At the PET-MAD level, cubic NbW<sub>3</sub> in Fm-3m (temperature: 1600) shows a mean linear thermal expansion coefficient from 300 to 1600 K by molecular dynamics with a universal interatomic potential of 5.6 ppm/°C and a largest minus smallest linear CTE along the crystallographic axes (300 to 1600 K, molecular dynamics with a foundation potential) of 0.0 ppm/°C.